First-principles data

Q: What does PBEsol ΔSCF on r²SCAN+rVV10 geometries give for an O atom (bonded to H and C; donating an H bond to O) of intact adsorbed EtCOOH on hydroxylated (-111) face of monoclinic-phase ZrO2 bearing 4.5 bridging OH groups per square nanometer (adsorbed at a surface density of 0.75 × 10¹⁴ per cm²) (remark: not checked against measurements; at best metastable, as a reacted form is lower; a bond of the surface opens)?
A: The core-level O 1s binding-energy shift (relative to O bonded to H and C in gaseous EtCOOH) is -2.52 eV.

Task: estimate the harmonic transition-state theory on RPBE//rev-vdW-DF2 result for H2O2(ads) → 2 OH(ads) on Rh(111) with 6.0 preadsorbed Cl atoms per nm² (lateral cell area: 1.01 nm²) (remark: the saddle has no imaginary mode on a rigid slab; the saddle is mainly another motion than the bond's breaking).
Answer: log10 of the reverse rate constant in s⁻¹ at 300 °C, per site at unit coverages -5.9